When rutile TiO2 with 2 Ga for Ti and 1 O vacancy in 8 formula units (lowest arrangement found, (001) film at +2% biaxial strain, space group P1, the ideal rutile cell's axes a ≤ b, single domain at 0 K and fixed strain) is calculated with LDA (remark: the same calculation in r2SCAN+rVV10 missed its lab check; the cell is polar, so this may be a frozen ferroelectric's response; undoped rutile TiO2 comes out much too soft), the lowest principal static permittivity is 51.6, the middle principal static permittivity is 94.4 and the highest principal static permittivity is 389.

When the Ruddlesden-Popper phase Ca3Hf2O7 ((001) film at -2% biaxial strain, space group Cmc21, the ideal Ruddlesden-Popper cell's axes a ≤ b, single domain at 0 K and fixed strain) is calculated with r2SCAN+rVV10 with PBEsol's Born charges and ε∞ (remark: not checked against measurements), the lowest principal static permittivity is 20.5, the middle principal static permittivity is 21.3 and the highest principal static permittivity is 22.2.

We ran GGA-PBEsol on the Ruddlesden-Popper phase Sr5Ti4O13 ((001) film at +0.5% biaxial strain, space group Cc, the ideal Ruddlesden-Popper cell's axes a ≤ b, single domain at 0 K and fixed strain) (remark: the same calculation in r2SCAN+rVV10 missed its lab check; functionals disagree on whether it's polar; the cell is polar, so this may be a frozen ferroelectric's response) and found that its lowest principal static permittivity is 47.1, its middle principal static permittivity is 256 and its highest principal static permittivity is 402.

We ran LDA on the 8-formula-unit perovskite SrHfO3 cell containing 1 Sc in place of Hf and 1 H on interstitial sites (lowest-energy config. found, stress = 0, SG P1, pseudocubic a ≤ b ≤ c, single domain, 0 K, const. strain) (remark: the same calculation in r2SCAN+rVV10 missed its lab check) and found that its lowest principal static permittivity is 23.6, its middle principal static permittivity is 26.2 and its highest principal static permittivity is 29.6.

We ran LDA on rutile TiO2 with 1 Sn for Ti in 8 formula units (stress-free, space group C2/m, the ideal rutile cell's axes a ≤ b, single domain at 0 K and fixed strain) (remark: the same calculation in r2SCAN+rVV10 missed its lab check; undoped rutile TiO2 comes out much too soft) and found that its lowest principal static permittivity is 179, its middle principal static permittivity is 187 and its highest principal static permittivity is 650.

When rutile-type TiO2 with 2 Ga and 1 Mo substituted on the Ti sublattice per 8-formula-unit cell (stress-free orthorhombic cell (Imm2), most stable ordering examined, axes of the rutile prototype with a ≤ b, constant-strain values for one domain at 0 K) is calculated with r2SCAN+rVV10 with PBEsol's Born charges and ε∞ (remark: this method missed its lab check; the cell is polar, so this may be a frozen ferroelectric's response; undoped rutile TiO2 comes out much too soft), the lowest principal static permittivity is 25.8, the middle principal static permittivity is 57.7 and the highest principal static permittivity is 138.

We ran r2SCAN+rVV10 with PBEsol's Born charges and ε∞ on anatase-type TiO2 with Zr occupying 3 of the Ti sites in 8 formula units (single SQS, zero stress, space group P2, ideal anatase axes with a ≤ b, single domain at 0 K and constant strain) (remark: this method missed its lab check; a very soft mode makes the permittivity uncertain along one axis; the cell is polar, so this may be a frozen ferroelectric's response) and found that its lowest principal static permittivity is 22.9, its middle principal static permittivity is 69.7 and its highest principal static permittivity is 171.

When Nd-doped rutile TiO2 with 2 Nd replacing Ti and 1 O vacancy per 12 formula units (lowest-energy configuration found, relaxed to zero stress, space group P1, ideal rutile axes with a ≤ b, single domain at 0 K and constant strain) is calculated with r2SCAN+rVV10 with PBEsol's Born charges and ε∞ (remark: this method missed its lab check; the rutile cell is partly reconstructed; the rutile cell can't hold a distortion that may lower it; the cell is polar, so this may be a frozen ferroelectric's response; undoped rutile TiO2 comes out much too soft), the lowest principal static permittivity is 32.5, the middle principal static permittivity is 49.1 and the highest principal static permittivity is 55.2.

We ran r2SCAN+rVV10 with PBEsol's Born charges and ε∞ on a (110) superlattice of rock-salt MgO and BeO (2 and 2 cation planes in turn, stress-free, space group P1, pseudocubic axes a ≤ b, single domain at 0 K and fixed strain) (remark: not checked against measurements; the rock-salt cell is probably only metastable; r2SCAN+rVV10 misses the rise in permittivity seen in real (Be,Mg)O films) and found that its lowest principal static permittivity is 7.38, its middle principal static permittivity is 8.72 and its highest principal static permittivity is 10.4.

When perovskite SrTiO3 with 1 Ga for Ti and 1 interstitial H in 8 formula units (lowest arrangement found, stress-free, space group Pm, pseudocubic axes a ≤ b ≤ c, single domain at 0 K and fixed strain) is calculated with LDA (remark: the same calculation in r2SCAN+rVV10 missed its lab check; functionals disagree over twofold along one direction; functionals disagree on whether it's polar; the cell is polar, so this may be a frozen ferroelectric's response; omits the quantum motion that keeps real SrTiO3 non-polar), the lowest principal static permittivity is 98.1, the middle principal static permittivity is 145 and the highest principal static permittivity is 317.

We ran LDA on the 4-formula-unit SrTiO3 perovskite supercell with 1 Ba substituted for Sr ((110) film at 0% biaxial strain, space group Pm, pseudocubic axes a ≤ b, single domain at 0 K and fixed strain) (remark: the same calculation in r2SCAN+rVV10 missed its lab check; functionals disagree over twofold along one direction; for one orientation of the dopants; the cell is polar, so this may be a frozen ferroelectric's response; its symmetry isn't settled; omits the quantum motion that keeps real SrTiO3 non-polar) and found that its lowest principal static permittivity is 247, its middle principal static permittivity is 468 and its highest principal static permittivity is 540.

When a TiO2/SnO2 superlattice (rutile phase, (001) stacking) (1 and 1 cation planes in turn, stress-free, space group Cmm2, the ideal rutile cell's axes a ≤ b, single domain at 0 K and fixed strain) is calculated with LDA (remark: the same calculation in r2SCAN+rVV10 missed its lab check; the cell is polar, so this may be a frozen ferroelectric's response; undoped rutile TiO2 comes out much too soft), the lowest principal static permittivity is 19.0, the middle principal static permittivity is 25.2 and the highest principal static permittivity is 86.0.

When an anatase TiO2 supercell of 8 formula units with 2 Ti replaced by Sc and 2 Li added interstitially (lowest-energy configuration found, relaxed to zero stress, space group C2/m, parent anatase axes with a ≤ b, single domain at 0 K and constant strain) is calculated with LDA (remark: the same calculation in r2SCAN+rVV10 missed its lab check; functionals give different space groups), the lowest principal static permittivity is 20.7, the middle principal static permittivity is 40.7 and the highest principal static permittivity is 120.

When perovskite SrTiO3 with 1 Sc for Ti and 1 F for O in 4 formula units (lowest arrangement found, stress-free, space group Pm, pseudocubic axes a ≤ b ≤ c, single domain at 0 K and fixed strain) is calculated with LDA (remark: the same calculation in r2SCAN+rVV10 missed its lab check; functionals disagree on how polar it is; the cell is polar, so this may be a frozen ferroelectric's response; omits the quantum motion that keeps real SrTiO3 non-polar), the lowest principal static permittivity is 106, the middle principal static permittivity is 124 and the highest principal static permittivity is 790.

When rutile-structured TiO2 ((111) film clamped to the lattice of RhO2, space group C2/m, the ideal rutile cell's axes a ≤ b, single domain at 0 K and fixed strain) is calculated with GGA-PBEsol (remark: the same calculation in r2SCAN+rVV10 missed its lab check; a very soft mode makes the permittivity uncertain normal to the film; its symmetry isn't settled; undoped rutile TiO2 comes out much too soft), the lowest principal static permittivity is 86.8, the middle principal static permittivity is 191 and the lower bound on the highest principal static permittivity is 520.

We ran LDA on rutile TiO2 with 2 Pb for Ti and 2 O vacancies in 8 formula units (lowest arrangement found, stress-free, space group Cm, the ideal rutile cell's axes a ≤ b, single domain at 0 K and fixed strain) (remark: the same calculation in r2SCAN+rVV10 missed its lab check; the rutile cell is probably only metastable; the rutile cell is partly reconstructed; the cell is polar, so this may be a frozen ferroelectric's response; undoped rutile TiO2 comes out much too soft) and found that its lowest principal static permittivity is 40.9, its middle principal static permittivity is 59.2 and its highest principal static permittivity is 62.0.

When Sr-site co-doped Ruddlesden-Popper Sr3Ti2O7 (1 La + 1 Na per 2-formula-unit cell) (lowest arrangement found, stress-free, space group P1, the ideal Ruddlesden-Popper cell's axes a ≤ b, single domain at 0 K and fixed strain) is calculated with GGA-PBEsol (remark: the same calculation in r2SCAN+rVV10 missed its lab check; the cell is polar, so this may be a frozen ferroelectric's response), the lowest principal static permittivity is 22.1, the middle principal static permittivity is 109 and the highest principal static permittivity is 140.

We ran r2SCAN+rVV10 with PBEsol's Born charges and ε∞ on perovskite-structured SrTiO3 ((001) film clamped to the lattice of SrMoO3, space group Ima2, pseudocubic axes a ≤ b, single domain at 0 K and fixed strain) (remark: this method missed its lab check; the cell is polar, so this may be a frozen ferroelectric's response; omits the quantum motion that keeps real SrTiO3 non-polar) and found that its lowest principal static permittivity is 49.8, its middle principal static permittivity is 112 and its highest principal static permittivity is 118.

We ran GGA-PBEsol on a TiO2/ZrO2 superlattice (anatase structure, (100) orientation) (1 and 1 cation planes in turn, stress-free, space group P21/m, the ideal anatase cell's axes, single domain at 0 K and fixed strain) (remark: the same calculation in r2SCAN+rVV10 missed its lab check) and found that its lowest principal static permittivity is 13.2, its middle principal static permittivity is 28.7 and its highest principal static permittivity is 43.7.

When rutile TiO2 with 2 Al for Ti and 1 O vacancy in 8 formula units (lowest arrangement found, (001) film at -2% biaxial strain, space group Cm, the ideal rutile cell's axes a ≤ b, single domain at 0 K and fixed strain) is calculated with GGA-PBEsol (remark: the same calculation in r2SCAN+rVV10 missed its lab check; undoped rutile TiO2 comes out much too soft), the lowest principal static permittivity is 28.9, the middle principal static permittivity is 33.7 and the highest principal static permittivity is 72.4.

When perovskite CaTiO3 with 1 Ge for Ti in 8 formula units (stress-free, space group P-1, pseudocubic axes a ≤ b ≤ c, single domain at 0 K and fixed strain) is calculated with GGA-PBEsol (remark: the same calculation in r2SCAN+rVV10 missed its lab check; functionals disagree over twofold along one direction; r2SCAN+rVV10 overestimates undoped CaTiO3's permittivity), the lowest principal static permittivity is 201, the middle principal static permittivity is 294 and the highest principal static permittivity is 384.

When La-doped rutile TiO2 with 2 La replacing Ti and 1 O vacancy per 8 formula units (lowest-energy configuration found, (110) film under +2% biaxial strain, space group P1, ideal rutile axes with a ≤ b, single domain, constant strain, 0 K) is calculated with r2SCAN+rVV10 with PBEsol's Born charges and ε∞ (remark: this method missed its lab check; the rutile cell is partly reconstructed; for one orientation of the dopants; undoped rutile TiO2 comes out much too soft), the lowest principal static permittivity is 13.9, the middle principal static permittivity is 26.5 and the highest principal static permittivity is 46.6.

When a perovskite SrTiO3/SrZrO3 (001) superlattice (1 and 1 cation planes in turn, stress-free, space group Pc, pseudocubic axes a ≤ b, single domain at 0 K and fixed strain) is calculated with r2SCAN+rVV10 with PBEsol's Born charges and ε∞ (remark: this method missed its lab check; the cell is polar, so this may be a frozen ferroelectric's response; omits the quantum motion that keeps real SrTiO3 non-polar), the lowest principal static permittivity is 37.5, the middle principal static permittivity is 53.6 and the highest principal static permittivity is 54.2.

When perovskite-structured SrSnO3 ((001)-oriented film under -1% biaxial strain, space group P21/m, pseudocubic axes with a ≤ b, single domain, 0 K, constant strain) is calculated with GGA-PBEsol (remark: not checked against measurements), the lowest principal static permittivity is 15.0, the middle principal static permittivity is 16.8 and the highest principal static permittivity is 17.8.